Task: estimate the binary-encounter-Bethe (BEB) theory on G0W0 levels//ωB97X-D3(BJ) result for gaseous TaO(NH2)2 (name: diamidooxotantalum) (remark: not checked against measurements).
Answer: total electron-impact ionization cross section at 50 eV 11.8 Å², total electron-impact ionization cross section at 70 eV 12.5 Å², total electron-impact ionization cross section at 100 eV 12.3 Å², total electron-impact ionization cross section at 200 eV 9.94 Å², total electron-impact ionization cross section at 500 eV 5.94 Å² and total electron-impact ionization cross section at 1000 eV 3.63 Å²

Q: What does binary-encounter-Bethe (BEB) theory on G0W0 levels//ωB97X-D3(BJ) give for gaseous Sr(C5Me5) (name: (pentamethylcyclopentadienyl)strontium) (remark: not checked against measurements)?
A: The total electron-impact ionization cross section at 50 eV is 32.2 Å², the total electron-impact ionization cross section at 70 eV is 32.6 Å², the total electron-impact ionization cross section at 100 eV is 30.7 Å², the total electron-impact ionization cross section at 200 eV is 23.4 Å², the total electron-impact ionization cross section at 500 eV is 13.3 Å² and the total electron-impact ionization cross section at 1000 eV is 7.99 Å².